Calculated properties

| Formula | Case | Functional | Remark | O K-edge XAS cross section at the maximum of the sole peak [Mb] |
|---|---|---|---|---|
| a-InGaZnO4 model prepared by cooling at 270 K/ps | O atom (neighbours Ga at 1.83 Å (which has 4 O), Ga at 1.93 Å (5 O), Zn at 1.95 Å (4 O)), defect-free, melt-quenched sample 4, broadened by 1 eV, energy scale aligned to the experimental peak of ZnO | r2SCAN with half a core hole | not checked against measurements; a learned potential made the glass | 1.39 |